Simulation summary

Calculations on Ag₃In (space group Cm, No. 8) with PBEsol yield a shortest Ag nearest-neighbor distance of 2.812 angstrom.